Simulation summary

| crystal | case | theory | result |
|---|---|---|---|
| gaseous SnH2(OH) | name: dihydrido(hydroxo)tin | ωB97M-V without VV10//ωB97X-D3(BJ) | dipole moment 1.77 D |
| gaseous Ir(SiH3)(chd) | chd: 1,3-cyclohexadiene | ωB97X-D3(BJ) | dipole moment 4.38 D |
| gaseous CH3C(O)OSiH2OSiH2OSiH2OSiH2OH | - | ωB97X-D3(BJ) | dipole moment 3.58 D |
| two-atom system of uncharged F and Cd in free space | lowest electronic state found, positive if the Cd end is positive | scalar-relativistic r2SCAN | dipole moment (1.8 Å apart) 2.45 D |
| gaseous HfMeCl3 | name: trichloro(methyl)hafnium | ωB97M-V without VV10//ωB97X-D3(BJ) | dipole moment 1.09 D |
| gaseous Ga(thd)3 | thd: 2,2,6,6-tetramethyl-3,5-heptanedionato | PBE0-D3(BJ) | dipole moment 1.43 D; HOMO energy -6.52 eV; calculated HOMO-LUMO gap 5.36 eV; zero-point energy 2228.5 kJ/mol; standard entropy at 298 K 1098 J/(mol K); harmonic wavenumber of the strongest infrared band 1574 cm-1 |
| gaseous MoO(OH)Cl2I | - | ωB97X-D3(BJ) | dipole moment 2.12 D |
| two-atom system of uncharged N and Zn in free space | lowest electronic state found, positive if the Zn end is positive | scalar-relativistic r2SCAN | dipole moment (0.125 Å apart) -1.07 D; dipole moment (0.15 Å apart) -0.59 D; dipole moment (0.2 Å apart) -0.11 D; dipole moment (0.25 Å apart) 0.46 D; dipole moment (0.3 Å apart) 1.21 D; dipole moment (0.35 Å apart) 2.11 D |
| gaseous SnCl2(SMe2) | - | PBE0-D3(BJ) | dipole moment 4.95 D; HOMO energy -7.06 eV; calculated HOMO-LUMO gap 5.60 eV; zero-point energy 208.8 kJ/mol; standard entropy at 298 K 436 J/(mol K); harmonic wavenumber of the strongest infrared band 304 cm-1 |
| two-atom system of uncharged Al and Sc in free space | lowest electronic state found, positive if the Sc end is positive | scalar-relativistic r2SCAN | dipole moment (0.45 Å apart) 2.08 D; dipole moment (0.5 Å apart) 2.33 D; dipole moment (0.6 Å apart) 2.94 D; dipole moment (0.7 Å apart) 3.11 D; dipole moment (0.8 Å apart) 2.77 D; dipole moment (0.9 Å apart) 3.40 D |
| gaseous [WOF4]2 | - | PBE0-D3(BJ) | dipole moment 0.00 D; HOMO energy -11.73 eV; calculated HOMO-LUMO gap 7.53 eV; zero-point energy 71.6 kJ/mol; standard entropy at 298 K 508 J/(mol K); harmonic wavenumber of the strongest infrared band 723 cm-1 |
| gaseous CH2ClCH2Cl | name: 1,2-dichloroethane | ωB97M-V without VV10//ωB97X-D3(BJ) | dipole moment 0.00 D; mean static electronic polarizability 8.40 Å³ |
| gaseous Ir(dmae)2 | name: bis(2-dimethylaminoethoxo)iridium | ωB97M-V without VV10//ωB97X-D3(BJ) | dipole moment 0.13 D |
| an isolated pair of neutral Mn and Ag atoms | lowest electronic state found, positive if the Ag end is positive | scalar-relativistic r2SCAN | dipole moment (2 Å apart) -0.89 D; dipole moment (2.2 Å apart) -1.11 D; dipole moment (2.4 Å apart) -1.35 D |
| gaseous GeH3Ph | - | PBE0-D3(BJ) | dipole moment 0.75 D; HOMO energy -7.36 eV; calculated HOMO-LUMO gap 6.75 eV; zero-point energy 299.0 kJ/mol; standard entropy at 298 K 361 J/(mol K); harmonic wavenumber of the strongest infrared band 2140 cm-1 |
| gaseous Zn2(C9H18NS2)4 (C9H18NS2 has SMILES CCCCN(CCCC)C(=S)[S-]) | from the crystal with space group P21/c, 4 formula units per primitive cell, an ordered model of a disordered crystal | rev-vdW-DF2 | dipole moment 1.81 D; mean Zn-S bond length 2.422 Å |
| gaseous AsMe | - | PBE0-D3(BJ) | dipole moment 1.08 D; HOMO energy -6.33 eV; calculated HOMO-LUMO gap 4.00 eV; zero-point energy 93.2 kJ/mol; standard entropy at 298 K 256 J/(mol K); harmonic wavenumber of the strongest infrared band 587 cm-1 |
| gaseous ScCl2(NCO) | - | PBE0-D3(BJ) | dipole moment 0.43 D; HOMO energy -8.92 eV; calculated HOMO-LUMO gap 5.82 eV; zero-point energy 41.1 kJ/mol; standard entropy at 298 K 375 J/(mol K); harmonic wavenumber of the strongest infrared band 2336 cm-1 |
| gaseous WCl5(NH2) | name: amidopentachlorotungsten | ωB97M-V without VV10//ωB97X-D3(BJ) | dipole moment 3.53 D |
| gaseous NF2 | name: nitrogen difluoride | ωB97M-V without VV10//ωB97X-D3(BJ) | dipole moment 0.08 D |
| gaseous BMe2(OAc) | name: (acetato)dimethylborane | ωB97M-V without VV10//ωB97X-D3(BJ) | dipole moment 2.85 D |
| two-atom system of uncharged He and Sc in free space | lowest electronic state found, positive if the Sc end is positive | scalar-relativistic r2SCAN | dipole moment (1.2 Å apart) 0.31 D; dipole moment (1.3 Å apart) -0.22 D; dipole moment (1.4 Å apart) -0.67 D; dipole moment (1.5 Å apart) -1.04 D; dipole moment (1.6 Å apart) -1.33 D; dipole moment (1.8 Å apart) -1.66 D |
| gaseous POF3 | - | PBE0-D3(BJ) | dipole moment 1.86 D; HOMO energy -10.47 eV; calculated HOMO-LUMO gap 9.91 eV; zero-point energy 37.9 kJ/mol; standard entropy at 298 K 286 J/(mol K) |
| two-atom system of uncharged Ar and Ta in free space | lowest electronic state found, positive if the Ta end is positive | scalar-relativistic r2SCAN | dipole moment (0.3 Å apart) -2.15 D; dipole moment (0.35 Å apart) -3.27 D; dipole moment (0.4 Å apart) -3.26 D; dipole moment (0.45 Å apart) -3.04 D; dipole moment (0.5 Å apart) -3.03 D; dipole moment (0.6 Å apart) -1.18 D |
| an isolated pair of neutral N and Ir atoms | lowest electronic state found, positive if the Ir end is positive | scalar-relativistic r2SCAN | dipole moment (0.5 Å apart) 0.46 D; dipole moment (0.6 Å apart) -2.84 D; dipole moment (0.7 Å apart) -6.13 D; dipole moment (0.8 Å apart) -4.83 D; dipole moment (0.9 Å apart) -3.71 D; dipole moment (1 Å apart) -2.63 D |
| gaseous BaMe | name: methylbarium | ωB97M-V without VV10//ωB97X-D3(BJ) | dipole moment 2.89 D |
| gaseous Zr(C8H13O3)2(OiPr)2 (C8H13O3 has SMILES CC([O-])=CC(=O)OC(C)(C)C) | from the crystal with space group C2/c, 2 formula units per primitive cell, an ordered model of a disordered crystal | rev-vdW-DF2 | dipole moment 3.53 D; mean Zr-O bond length 2.104 Å |
| gaseous HfCl2(NH2) | name: amidodichlorohafnium | ωB97M-V without VV10//ωB97X-D3(BJ) | dipole moment 2.45 D |
| gaseous Sr(tfac)2 | tfac: trifluoroacetylacetonato | PBE0-D3(BJ) | dipole moment 3.94 D; HOMO energy -7.14 eV; calculated HOMO-LUMO gap 5.15 eV; zero-point energy 467.8 kJ/mol; standard entropy at 298 K 677 J/(mol K); harmonic wavenumber of the strongest infrared band 1683 cm-1 |
| two-atom system of uncharged Al and As in free space | lowest electronic state found, positive if the As end is positive | scalar-relativistic r2SCAN | dipole moment (0.5 Å apart) 2.18 D; dipole moment (0.6 Å apart) 1.39 D; dipole moment (0.7 Å apart) 0.55 D; dipole moment (0.8 Å apart) 0.04 D; dipole moment (0.9 Å apart) -0.31 D; dipole moment (1 Å apart) -0.57 D |
| gaseous ZrCl4(py) | name: tetrachloro(pyridine)zirconium | ωB97M-V without VV10//ωB97X-D3(BJ) | dipole moment 7.88 D |
| gaseous TaF5(CO) | name: carbonylpentafluorotantalum | ωB97M-V without VV10//ωB97X-D3(BJ) | dipole moment 2.04 D |